First-principles data

1. CGe4Si3Sn2 (Imm2, #44): r2SCAN meta-GGA ΔHf 0.3 eV/atom
2. In2GaAsP2 (Cc), (010) surface, 12.3 Å film: r2SCAN meta-GGA conduction band minimum below the vacuum level 4.0 eV
3. ordered In0.5Ga0.5S (P-3m1, #164), freestanding sheet, 1 layer: PBE+D3 orientationally averaged effective hole mass (harmonic average) 3.398 mₑ
4. Ti3Mo5N8 (Pmm2), H substituting for N (site 4 of 4), 12.5% H: r²SCAN+rVV10 N(E) within ~0.4 eV of EF 0.373 states/eV per atom
5. Sn3PtSe8 (P2/m): PBEsol0 calculated largest energy gap near the Fermi level 1.498 eV, calculated energy gap between occupied and unoccupied states 1.498 eV
6. Hf2SSe2Te (P3m1), neutral Hf interstitial, 24-atom cell, from the pure elements: PET-MAD-S 1.6 (machine-learned potential) (remark: doubtful: it includes the strain energy of another functional's geometry) energy of formation -0.9 eV
7. ZnCdSn2As2P2 (P1): r2SCAN meta-GGA aggregate shear-wave velocity VS 2.552 km/s, θD from elastic constants 288.0 K
8. MoS5SeW2, neutral missing W atom (v(W)) (next to 5 S and 1 Se) in a sheet, 27-atom cell: GGA-PBE (remark: doubtful) VBM depth below vacuum 5.5 eV